Calculated properties

| crystal | system | method | isotropic principal value of the elastic dipole (positive if it expands the crystal) (charge -2, Fermi level at the valence band top) [eV] |
|---|---|---|---|
| diamond cubic Si | substitutional Cd impurity, energetically preferred configuration in each charge state | HSE | 6.0 |